When Li2MgSnBr6 (R3) is calculated with r²SCAN+rVV10, the effective mass of electrons is 0.86 m_0.
When monoclinic Na₂CeNpS₄ (P2/m, no. 10) is calculated with r2SCAN, the effective mass of electrons is 1.20 m_0.
When triclinic C₁₃H₁₇ClN₂O (P1̄, no. 2) is calculated with r²SCAN+rVV10, the effective mass of electrons is 4.40 m_0.
We ran r²SCAN+rVV10 on triclinic C₁₀H₁₁ClCuN₄O (P1̄, no. 2) and found that its effective mass of electrons is 42.00 m_0.